DFT results

ScPd4P2 in P42/mnm by r²SCAN => ΔE_f -0.78 eV per atom
tetragonal CsRbInGaO4 in I-4, #82 by HSE06 => ΔE_f -1.66 eV per atom
tetragonal Ba16O15(O2) in I4/mmm, #139, spin polarisation off by r²SCAN => ΔE_f -2.69 eV per atom
Mg2ZnTe3O12 in P-31m by HSE06 => ΔE_f -1.40 eV per atom
cubic Cs6W2O9 in Fm-3m, #225 by r2SCANh => ΔE_f -2.13 eV per atom
monoclinic In4Al4Se3S5 in Cc, #9 by r²SCAN => ΔE_f -0.89 eV per atom
Zr2CoRu in Fm-3m by r²SCAN => ΔE_f -0.49 eV per atom
monoclinic SnO2 in P2_1/c, #14 by HSE06 => ΔE_f -1.67 eV per atom [measured: SnO2 (tetragonal, P42/mnm): formation enthalpy -577.63 kJ/mol (298 K)]
trigonal SrLaIn2As3 in P3m1, #156 by r2SCAN+rVV10 => ΔE_f -1.06 eV per atom
Ce2Y2O7 in Fd-3m by r2SCAN+rVV10 => ΔE_f -3.69 eV per atom
trigonal SrSnTe2 in P-3m1, #164 by r²SCAN => ΔE_f -1.12 eV per atom
Cs2SrBr4 in Cmce by r²SCAN => ΔE_f -2.21 eV per atom
LaAgSe in Pnma by r²SCAN => ΔE_f -1.25 eV per atom
trigonal Rb3As2Br9 in P-3m1, #164 by r2SCAN+rVV10 => ΔE_f -1.18 eV per atom
orthorhombic TmRhGa in Pnma, #62 by r²SCAN => ΔE_f -0.99 eV per atom
trigonal SmTa26BC26 in P-3m1, #164 by r²SCAN => ΔE_f -0.66 eV per atom
rhombohedral La3Nd4Al8ThO24 in R32, #155 by r²SCAN => ΔE_f -3.56 eV per atom
trigonal Nd2O3 in P-3m1, #164, spin polarisation off by r²SCAN => ΔE_f -3.61 eV per atom [measured: Nd2O3 (hexagonal, P-3m1): formation enthalpy -432.1 kcal/mol, or -3.748 eV/atom (298 K)]
monoclinic TiPd4Zn3 in P2_1, #4 by r²SCAN => ΔE_f -0.51 eV per atom
tetragonal UMgPt6 in P4/mmm, #123 by r²SCAN => ΔE_f -0.79 eV per atom
monoclinic SbB3O6 in Cc, #9 by r²SCAN => ΔE_f -2.23 eV per atom
KNaNb2Te4 in P21/m by r2SCAN+rVV10 => ΔE_f -0.76 eV per atom
monoclinic BeZn2Si3As6 in C2, #5 by r²SCAN => ΔE_f -0.28 eV per atom
monoclinic Mg3In4Se9 in C2, #5 by r2SCAN+rVV10 => ΔE_f -0.96 eV per atom